Calculated properties

With AM05, we obtain for SnBr2 in P42/mnm, No. 136 (remark: without LO-TO splitting) a top zone-centre optical mode of 144 cm⁻¹.

With BLYP, we obtain for Sn2In2Ag in Fmm2, No. 42 (at p = 4 GPa) a D(E) averaged from about 0.2 eV below to about 0.2 eV above EF of 0.444 states/eV per atom.

With SevenNet-0 (machine-learned potential), we obtain for HgSbSe2 in R-3m, No. 166 a bulk modulus of 50 GPa.

With MACE-MPA-0 (machine-learned potential), we obtain for ordered Mg0.5Zn0.5O in P3m1, No. 156 (ordered P3m1 structure with 17% unlike-atom pairs) a volume per atom of 12.3 A^3/atom.

With PBE0@PBE, we obtain for BaBPF10 in P-62m a computed minimum vertical band gap of 10.50 eV.

Calculations on V7NaO12 in R-3, No. 148 with PBE+U yield a largest local magnetic moment (spin contribution) of 2.560 μ_B.

Calculations on SrCaTi2O6 in Cmmm (+2% biaxial strain in the (001) plane) with SevenNet-l3i5 (machine-learned potential) yield a total energy per atom referenced to zero strain of 8.540 meV atom⁻¹ and a mean in-plane stress σ∥ (positive = tensile) of 5.642 GPa.

Calculations on AuPt2Fe in P4/mmm, No. 123 with PBE (remark: not the ground state) yield a magnetic moment per atom of 1.01 μ_B/atom.